1. GeTiO4 (space group P-3m1, no. 164): PBEsol V/N 22.9 Å3/atom
2. In3NPSb (space group P3m1): revPBE+D3(BJ) V/N 24.7 Å3/atom